Computed values

Task: estimate the GGA-PBEsol result for O substituting for N (site 3 of 4) in Ge3N4 (P31c) (1 in 16).
Answer: substitution energy -0.45 eV

Task: estimate the DFT-LDA result for Pb substituting for Mn in MnTaSe2Te2 (P-6m2) (1 in 4) (remark: not the ground state; doubtful: it includes the strain energy of another functional's geometry).
Answer: substitution energy 1.61 eV

Q: What does GGA-PBEsol give for Pb substituting for In in InGa2BP4 (P3m1) (1 in 4) (remark: doubtful: it includes the strain energy of another functional's geometry)?
A: The substitution energy is 1.44 eV.

Task: estimate the GGA-PBEsol result for Mo substituting for Nb in TiNbB2 (Amm2) (1 in 7) (remark: doubtful: it relaxed to a cell whose proportions differ from the given one's by over 8%).
Answer: substitution energy -0.02 eV

Task: estimate the r²SCAN result for a Bi_Si center (next to 2 Mo, 5 Si and 3 W) in W₂MoSi₆ (tungsten molybdenum silicide) (C2/m, #12) (1 in 30).
Answer: substitution energy 4.38 eV

Q: What does RPBE give for Ag substituting for Ni in Ni (Fm-3m) (1 in 27) (remark: doubtful: it includes the strain energy of another functional's geometry)?
A: The substitution energy is 1.14 eV.

Q: What does SevenNet-l3i5 (machine-learned potential) give for F substituting for O in α-LiGaO2 (R-3m) (1 in 14)?
A: The substitution energy is 0.09 eV.

Task: estimate the DFT-LDA result for Zn substituting for Al in NiAl2 (P-3m1) (1 in 18).
Answer: substitution energy 0.41 eV

Task: estimate the GGA-PBE result for Zn substituting for Pt in ZrPtSi (Pnma) (1 in 8) (remark: doubtful).
Answer: substitution energy 1.98 eV

Q: What does GGA-PBE give for N substituting for C (site 1 of 2) in Si4C3Ge (I-42m) (1 in 12) (remark: doubtful)?
A: The substitution energy is -0.32 eV.

Task: estimate the GGA-PBE result for an As_Ge center (site 2 of 4) in ordered Sn₀.₁₂₅Si₀.₃₇₅Ge₀.₅ (P3m1, #156) (1 in 16) (remark: doubtful: it includes the strain energy of another functional's geometry).
Answer: substitution energy -0.02 eV

Task: estimate the r²SCAN result for a W_Ta center in tantalum(V) oxide (Cmmm, #65) (1 in 8) (remark: doubtful: it includes the strain energy of another functional's geometry).
Answer: substitution energy 3.60 eV

Task: estimate the GGA-PBEsol result for a Ta_Sr center in SrGa₂H₂ (strontium gallium hydride) (P3̄m1, #164) (1 in 8) (remark: doubtful: it includes the strain energy of another functional's geometry).
Answer: substitution energy 4.88 eV

Task: estimate the DFT-LDA result for a B_Ge center (site 2 of 3) in Ge₃Bi₂Te₆ (Cm, #8) (1 in 9) (remark: doubtful: it includes the strain energy of another functional's geometry).
Answer: substitution energy 2.21 eV

Task: estimate the SevenNet-l3i5 (machine-learned potential) result for Pb substituting for In in In (Im-3m) (1 in 32).
Answer: substitution energy 0.05 eV

Task: estimate the PBE+D3(BJ) result for a Se_S center in Sb₂STe₂ (R3m, #160) (1 in 7).
Answer: substitution energy 0.06 eV